Calculated properties

We ran PBEsol ΔSCF on r2SCAN+rVV10 geometries on a C atom (bonded to 3 F and C; C-F 1.32 to 1.41 Å, C-C 1.52 Å) of intact adsorbed hexafluoroacetylacetone (enol) on bare (001) surface of C54-TiSi₂ (adsorbed at an areal density of 0.64/nm²) (remark: its lab check passed, but had no case like this; the thin slab distorts; the surface is metastable, as it has a lower form) and found that its C 1s core-level binding energy relative to EF (calibrated against one experimental peak) is 291.99 eV.

We ran r2SCAN ΔSCF on r2SCAN+rVV10 geometries on a C atom (in CH3O; bonded to 3 H and O) of reacted SiMe3(OMe) (split into C3H9Si (on O) and CH3O (on Mo)) on Mo(110)-(2×1)-O (θ = 1/2, 3-fold hollow sites) (adsorbed at an areal density of 0.89/nm²) (remark: its lab check passed, but had no case like this; other products may be lower) and found that its C 1s core-level binding energy relative to EF (calibrated against one experimental peak) is 286.18 eV.

We ran r2SCAN ΔSCF on r2SCAN+rVV10 geometries on a C atom (in CH3Zn; bonded to 3 H and Zn) of reacted ZnMe2 (split into CH3Zn (on Cu) and CH3 (on Cu)) on bare (111)-oriented copper surface (adsorbed at an areal density of 1.14/nm²) (remark: its lab check passed, but had no case like this; other products may be lower; the hole is probably overscreened in this small cell) and found that its C 1s core-level binding energy relative to EF (calibrated against one experimental peak) is 283.10 eV.

When a C atom (bonded to 2 H, N and C) of intact adsorbed AlH3(NEtMe2) on α-cristobalite SiO₂(101) surface with 4.9 single silanol groups per nm² (adsorbed at an areal density of 0.61/nm²) is calculated with r2SCAN ΔSCF on r2SCAN+rVV10 geometries (remark: its lab check passed, but had no case like this), the binding energy Eb of the carbon 1s level with respect to the vacuum level of the surface without adsorbates (calibrated to one measured line) is 291.64 eV.

We ran PBEsol ΔSCF on r2SCAN+rVV10 geometries on a C atom (bonded to H, C and S, and to Ru of the surface; one of 2 alike) of intact adsorbed thiophene on pristine RuAl (110) facet (adsorbed at an areal density of 1.00/nm²) (remark: its lab check passed, but had no case like this; at best metastable, as a reacted form is lower) and found that its C 1s core-level binding energy relative to EF (calibrated against one experimental peak) is 284.41 eV.

We ran HSE06 ΔSCF on r2SCAN+rVV10 geometries on a C atom (bonded to 2 O and C) of intact adsorbed acetic acid on a-HfO₂ (6.7 OH/nm²) (adsorbed at an areal density of 0.84/nm²) (remark: its lab check passed, but had no case like this; one small patch, and a learned potential made the glass; less sure, as electrons probably drifted into a level that the hole pulls down) and found that its binding energy Eb of the carbon 1s level with respect to the vacuum level of the surface without adsorbates (calibrated to one measured line) is 294.33 eV.

We ran PBEsol ΔSCF on r2SCAN+rVV10 geometries on a C atom (in CH3; bonded to 3 H, and to 3 Co of the surface; one of 2 alike) of reacted Pt(MeCp)Me3 (split into C7H10Pt (on Co) and 2 × CH3 (on Co)) on bare (0001)-oriented cobalt surface (adsorbed at an areal density of 1.19/nm²) (remark: its lab check passed, but had no case like this; other products may be lower) and found that its C 1s core-level binding energy relative to EF (calibrated against one experimental peak) is 283.71 eV.

We ran RPBE ΔSCF on r2SCAN+rVV10 geometries on a C atom (bonded to 2 H, C and S) of intact adsorbed BuSH on bare (0001)-oriented ruthenium surface (adsorbed at an areal density of 0.99/nm²) (remark: its lab check passed, but had no case like this; at best metastable, as a reacted form is lower) and found that its C 1s core-level binding energy relative to EF (calibrated against one experimental peak) is 284.91 eV.

When a C atom (in C3H6O2; bonded to 2 H and 2 C) of reacted EtCOOH (inserted into a surface Si-Si bond) on 2×1-reconstructed Si(100) slab with both atoms of every dimer singly Cl-terminated (adsorbed at an areal density of 0.85/nm²) is calculated with r2SCAN ΔSCF on r2SCAN+rVV10 geometries (remark: other products may be lower), the binding energy Eb of the carbon 1s level with respect to the vacuum level of the surface without adsorbates (calibrated to one measured line) is 290.19 eV.

When a C atom (bonded to 2 H and C, and to Ni of the surface; one of 2 alike) of intact adsorbed C2H4 on pristine NiAl (110) facet (adsorbed at an areal density of 1.08/nm²) is calculated with RPBE ΔSCF on r2SCAN+rVV10 geometries (remark: its lab check passed, but had no case like this), the C 1s core-level binding energy relative to EF (calibrated against one experimental peak) is 283.98 eV.

When a C atom (in C6H17HfN2O; bonded to 3 H and C; one of 2 alike) of the adsorbed product of the step O-Hf(NEtMe)3* + H2O → O-Hf(NEtMe)2(OH)* + HNEtMe (earlier: Hf(NEtMe)4 binds at O-H and loses NEtMe as HNEtMe) on hydroxylated α-Al₂O₃(0001) surface with 15.3 bridging OH groups per nm² (adsorbed at an areal density of 0.73/nm²) is calculated with r2SCAN ΔSCF on r2SCAN+rVV10 geometries (remark: its lab check passed, but had no case like this; the product may have lower forms), the binding energy Eb of the carbon 1s level with respect to the vacuum level of the surface without adsorbates (calibrated to one measured line) is 288.76 eV.

When a C atom (bonded to H and 2 C; one of 2 alike) of gaseous 1,3-butadiene (isolated, in vacuum) is calculated with PBEsol ΔSCF on r2SCAN+rVV10 geometries, the vacuum-referenced C 1s core-level binding energy calibrated against one experimental peak is 290.89 eV and the C 1s core-level shift with respect to C bound to 4 H atoms in gaseous CH₄ is 0.05 eV.